| Compound | Symmetry | Functional | Remark | Log moment slope with log volume | Hydrostatic bulk modulus [GPa] |
|---|---|---|---|---|---|
| ErMn12 | I-4m2, no. 119 | r2SCAN | 4f moments left out | 0.73 | 67.3 |
| LaAg2F6 | C2/m, no. 12 | r2SCAN | - | -0.09 | 42.8 |
| quadruple perovskite CeCu3Mn4O12 | - | r²SCAN+U | - | 0.66 | 213 |
| Sr3Ta2MoO9 | P-3m1, no. 164 | r²SCAN+U | - | 0.70 | 182 |
| NiCu4 | R-3m, no. 166 | r2SCAN | - | 2.96 | 175 |
| Co5Si | Cmmm, no. 65 | r2SCAN | - | 0.73 | 182 |
| La3Co2In4 | P-6, no. 174 | r2SCAN | - | 1.75 | 61.3 |
| D03 Fe3Ga | Fm-3m | r2SCAN | - | 0.72 | 154 |
| FeNi3Pt4 | I4/mmm, no. 139 | r2SCAN | - | 0.39 | 234 |
| Co2GaGe | P4/mmm, no. 123 | r2SCAN | - | 1.13 | 181 |
| YCrGe3 | P63/mmc, no. 194 | r2SCAN | - | 1.51 | 85.4 |
| Fe2Ni9Au | P4/mmm, no. 123 | r2SCAN | - | 0.47 | 207 |
| Y3RuPt2In2Sn | Amm2, no. 38 | r2SCAN | - | 2.05 | 109 |
| NH4GdP4O12 | C2/c, no. 15 | r2SCAN | - | 0.00 | 37.0 |
| Mg2Rh3O8 | C2/m, no. 12 | r2SCAN | - | 0.42 | 130 |
| Mn2Ni4Zn2C | I4/mmm, no. 139 | r2SCAN | - | 0.81 | 164 |
| Sc3CoAl | C2/m | r2SCAN | - | 8.94 | 71.8 |
| V3Cr2Rh | P4/mmm | r2SCAN | - | 5.31 | 147 |
| Sc3Co2Ni7 | R-3m | r2SCAN | - | 1.26 | 163 |
| Ca2ScHfO6 | P21/c | r2SCAN | - | 0.23 | 149 |
| La2MgGa | P4/mmm | r2SCAN | - | -7.98 | 41.4 |
| LuTiGe | P4/nmm, no. 129 | r2SCAN | - | 0.49 | 99.7 |
| NbMnFeAl | F-43m, no. 216 | r2SCAN | - | 1.00 | 139 |
| YbMn2Si2 | I4/mmm, no. 139 | r2SCAN | - | 0.88 | 78.6 |